DFT results

Formula; Symmetry; Case; Functional; Remark; Result
β-Si3N4; P63/m; Ir interstitial, spin-polarized, total moment 0 μB at charge state +3 and 1 μB at charge state +2; r²SCAN; "the carrier changes its orbital on the way; such barriers missed their lab check, and real ones can be far lower"; "classical hole-capture energy barrier from the crossing of the configuration-coordinate curves, initial charge +2 0.27 eV; Marcus-theory energy barrier to hole capture, initial charge +2 0.26 eV"
pristine Cu(111); -; "tetrakis(dimethylamido)zirconium adsorbed on a full inhibitor layer of butanethiol (bound by BuSH → C4H9S* + ½ H2; 6.1 per nm²), less one molecule per cell,, A = 1.48 nm², P = 10 Pa"; transition-state theory on r²SCAN+rVV10; "not checked against measurements; with estimated vibrations"; log10(equilibrium coverage) of the molecularly adsorbed species at 250 °C, as a fraction of sites and with reactions neglected -9.3